Computed values

formula & symmetry & case & method & remark & result \\
\hline
wurtzite GaN & - & Ca$_\text{Ga}$–Fe$_\text{Ga}$, charge +1, spin 5/2, about Cs symmetry, nucleus: Ca with 4 N at 2.20 to 2.31 Å, part of the defect, 3.2 Å from the atom with the most spin & hybrid DFT (HSE06) & the ground state is unsure & eQV_zz/h for ⁴³Ca -3.54 MHz; asymmetry parameter of the electric-field-gradient (EFG) tensor 0.70; spin density integrated over the atom's Voronoi cell 0.037 electrons; site-projected net spin of s character (PAW sphere) 0.007 electrons; atomic p spin population ρ$_{p}$ (PAW sphere) 0.007 electrons; d-projected spin magnetization within the atom's PAW sphere 0.022 electrons \\
monoclinic HfO2 & P21/c & Ti on Hf's site next to a vacancy of O, on the O site with 3 Hf neighbours at a mean 2.08 Å, net spin 2 μB at charge 0 and 1 μB at charge -1, in a metastable form at charge -1 & DFT (r2SCAN) & the spin is unsure; such energies were too low in their lab check & E$_{abs}$ for electron photoemission to the conduction band from q = -1 (vertical) 1.79 eV \\
unmodified niobium (110) & - & ordered monolayer of the carboxylic acid C7H6O2 (R-COOH → RCOO* + ½ H2, R = phenyl) & r2SCAN+rVV10 on rev-vdW-DF2 geometries & not checked against measurements; a small difference, which magnifies errors; at one density or more, a carboxylate has bent over, and binds through its carbon too & reaction energy ΔE$_{r}$ per molecule inserted into the monolayer (from 3.72 to 4.34 molecules/nm², negative if downhill) -3.6 eV; reaction energy ΔE$_{r}$ per molecule inserted into the monolayer (from 4.34 to 5.21 molecules/nm², negative if downhill) -1.5 eV \\
inward transport of atomic fluorine at the NiSi$_{2}$ (111) facet terminated by silicon & - & F coverage 5.9 nm⁻² (3 per cell), least strongly bound atom, lowest-energy adsorption site → lowest-energy subsurface site (depth ≤ 2.58 Å), others stay on the surface & r2SCAN+rVV10 + harmonic transition-state theory on rescaled rev-vdW-DF2 geometries and vibrations & not checked against measurements; a whole plane shifted sideways, so it may depend on the slab's size; the saddle leads to a state with another adatom moved & log10 k (k in s⁻¹) at 200 °C -36.5; log10 k (k in s⁻¹) at 300 °C -28.0; log10 k (k in s⁻¹) at 400 °C -22.1 \\
interstitial H in amorphous In-Ti oxide (In:Ti = 5:1) & - & mean over sites & HSE06 + transition-state theory with r2SCAN prefactors & a learned potential made the glass; not checked against measurements; leaves out hops that are too fast for the theory, which lowers the mean & base-10 logarithm of the transition-state-theory rate (per second) of the lowest-barrier proton migration step to another O, q = +1, 100 °C 3.5; base-10 logarithm of the transition-state-theory rate (per second) of the lowest-barrier proton migration step to another O, q = +1, 250 °C 6.3; base-10 logarithm of the transition-state-theory rate (per second) of the lowest-barrier proton migration step to another O, q = +1, 400 °C 7.9 \\
Ca-doped wurtzite ZnS with Ca on 41.7% of cation sites & - & cell and ions relaxed to zero stress, single Zn$_{28}$Ca$_{20}$S$_{48}$ SQS cell & DFT (r2SCAN) & not checked against measurements & static k value perpendicular to the c-axis at fixed strain 9.23; static relative permittivity ε$_{r}$ along c at constant strain 11.50; in-plane optical dielectric constant (perpendicular to c) 4.62; out-of-plane optical dielectric constant (parallel to c) 4.76 \\
zircon-type HfSiO$_{4}$ & - & B$_\text{Si}$–Y$_\text{Hf}$, charge 0, Cs symmetry, local vibrational mode: the 3rd highest of 3, in a phonon gap & RPBE at r2SCAN's lattice & its lab check passed, but had no case like this & harmonic vibrational frequency 740 1/cm \\
tetragonal ZrSiO$_{4}$ & I4$_{1}$/amd & vanadium atom occupying a silicon lattice site & DD-RSH-CAM & less sure for a partly filled d or f shell; this method missed its lab check & transition level ε(+/0) measured from the VBM 3.51 eV; donor ionization energy (+/0) 4.48 eV; acceptor ionization energy (0/-) 4.52 eV; transition level ε(0/-) measured down from the CBM 3.48 eV \\
Sc- and W-codoped o-ZrO$_{2}$ (Pca2₁), Sc at 12.5% and W at 6.25% of the cation sublattice & - & cell and ions relaxed to zero stress, single Zr$_{26}$Sc$_{4}$W$_{2}$O$_{64}$ SQS cell & DFT-LDA & - & mean static k value at fixed strain 25.6; static dielectric constant along the long a axis at fixed strain 21.8; ε$_{22}$(0), electronic plus ionic, at fixed strain 28.0; static k value along the polar c axis at fixed strain 27.1 \\
gaseous CHF2Cl & - & name: chlorodifluoromethane & binary-encounter-Bethe (BEB) theory on G0W0 levels//ωB97X-D3(BJ) & not checked against measurements & total cross section for ionization by electron impact at 200 eV 6.32 Å²; total cross section for ionization by electron impact at 500 eV 3.97 Å²; total cross section for ionization by electron impact at 1000 eV 2.47 Å² \\
(111)-oriented CoSi$_{2}$ with a bare surface ending in the atomic planes Si, Co, Si & - & Cl atom (bonded to Ta, and to Si of the surface; one of 2 alike) of intact adsorbed TaCl5, surface coverage 0.91 nm⁻² & r2SCAN ΔSCF on r2SCAN+rVV10 geometries & not checked against measurements; at best metastable, as a reacted form is lower & ΔE$_{B}$(Cl 2p3/2) + Φ(adsorbate-free surface), relative to the average over 5 Cl bonded to Ta in gaseous TaCl$_{5}$ -1.74 eV; initial-state part of the Cl 2p3/2 shift (relative to Cl bonded to Ta in gaseous TaCl5, a mean over 5 such atoms, after adding the adsorbate-free surface's work function) 0.64 eV; final-state (screening) part of the Cl 2p3/2 shift (relative to Cl bonded to Ta in gaseous TaCl5, a mean over 5 such atoms, after adding the adsorbate-free surface's work function) -2.38 eV \\
an adatom of Al on free-standing monolayer GaTe & - & - & dielectric-dependent range-separated hybrid r2SCAN & depends on the cell's size; the same atoms are lower as another defect; such values missed their lab check & acceptor ionization energy (0/-) 2.68 eV; transition level ε(0/-) measured down from the CBM 0.16 eV; ε(0/-1) − E$_{vac}$ -3.41 eV \\
reaction Ir(cod)(Cp)* → Ir(cyclo[CCHCHCHCH])(cod)* + H* on Ir(211) precovered with 7.7 O per nm² & - & 1.82 nm² cell, cod: 1,5-cyclooctadiene & harmonic transition-state theory on rev-vdW-DF2 & this method missed its lab check on clean surfaces' barriers; the barrier may be too low, as DFT didn't follow the whole path; may be too fast, as any rise to the separated fragments isn't counted & log10(k$_{f}$/s⁻¹) at 200 °C 7.3; log10(k$_{f}$/s⁻¹) at 300 °C 8.2; log10(k$_{f}$/s⁻¹) at 400 °C 8.9 \\
B on W's site in amorphous W50Si20N30 & - & mean over sites & RPBE on r2SCAN geometries & not checked against measurements; a learned potential made the glass; some hops don't start from their lowest state; the glass settled further at some sites; sites were chosen for an easy hop of the host's atom & migration barrier into a neighboring W vacancy 1.44 eV \\
α-cristobalite SiO2(101) with 4.9 single silanols per nm² & - & band of the bend of OH bonded to Hf and Si (one mode per cell) at the reacting site before the step O-HfCl3* + MeNH2 → O-HfCl2(NHMe)* + HCl (earlier: HfCl4 binds at O-H and loses Cl as HCl), 1.6 nm² cell & DFT (PBEsol) & not checked against measurements; rough, from few k-points & infrared band strength per cell, summed over the two in-plane axes 110 km/mol \\
Ru substituting for Ti at the (131) twin boundary in C54 TiSi2 & - & 1.37 solute atoms per nm², with a the shortest axis and c the longest & DFT (r2SCAN) & not checked against measurements & lowest segregation energy relative to the same kind of site in bulk TiSi$_{2}$ (negative if bound) -0.26 eV \\